DFT results

CaMg3O4 (Cmmm) by r2SCAN0 → formation enthalpy -2.96 eV/atom